rutile TiO₂ [P4₂/mnm], Os_{Ti}, charge +1, spin 3/2, about D2h symmetry, nucleus: Ti with 6 O at 1.89 to 2.01 Å, 3.02 Å from the atom with the most spin, mean of 2 alike | r2SCAN on HSE06 geometries (remark: hardly checked against measurements for such a metal; in a test radical the isotropic part was over 25% off the all-electron value) | isotropic part of the ⁴⁷Ti hyperfine tensor: -3.89 MHz | axial component of the ⁴⁷Ti hyperfine tensor, (A∥ − a_iso)/2: -0.36 MHz
monoclinic HfO2 [P21/c], Ti on Hf's site next to interstitial O, charge +1, spin 1/2, about C1 symmetry, nucleus: Ti with 7 O at 1.88 to 2.28 Å, part of the defect, 2.96 Å from the atom with the most spin | DD-PBE0 on HSE06 geometries (remark: transition-metal guests' couplings missed their lab check) | isotropic part of the ⁴⁷Ti hyperfine tensor: 0.54 MHz | axial component of the ⁴⁷Ti hyperfine tensor, (A∥ − a_iso)/2: 0.09 MHz